Be_In substitutional defect at a 90° Shockley partial with P core in InP (indium phosphide) (F-43m, #216) (Burgers vector 1/6⟨112⟩, line along ⟨110⟩, glide plane (111), core structure: glide set, with the double-period reconstruction, one defect per 16.7 Å of line) was studied in r2SCAN, where its shortest interatomic distance from Be in the bulk crystal (charge state -1) equals 2.26 Å and its net charge on the beryllium atom from Löwdin population analysis, for the bulk defect with total charge -1 equals 1.37 e.